DFT results

compound  system  functional  remark  result
bare NiAl(110) surface  ordered monolayer of the carboxylic acid C13H26O2 (R-COOH → RCOO* + ½ H2, R = dodecyl)  BEEF-vdW on rev-vdW-DF2 geometries  this kind of calculation missed its lab check  surface coverage giving the lowest energy per molecule, out of 3.46 and 4.33 4.33 molecules/nm²
alpha-phase Al$_2$O$_3$ with a clean exposed (1$\bar{1}$02) plane  ordered monolayer of the thiol C8H18S (R-SH → RS* + H*, R = octyl, H* on a surface anion)  optB88-vdW on rev-vdW-DF2 geometries  this kind of calculation missed its lab check  surface coverage giving the lowest energy per molecule, out of 2.74 and 4.11 4.11 molecules/nm²